Calculated properties

| Formula | Space group | Case | Functional | Result |
|---|---|---|---|---|
| CrLiBr4 | - | ultrathin sheet | HISS | calculated max. energy gap near EF 2.936 eV; calculated energy separation between the highest filled and lowest empty states 2.936 eV; maximum local spin moment 3.058 μ_B |
| Na2FrSbS4(100) slab | I-42m, #121 | 11.0 Å slab | r2SCAN+rVV10 | γ_surf 0.34 J/m² |
| La2Zn3Al6 | P-62m | (10-10) surface, 13.4 Å film | PET-OMat-S (machine-learned potential) | γ_surf 1.08 J/m² |
| GaZnCuS3 | Cm, #8 | - | PBEsol | electron band mass 0.13 m₀ |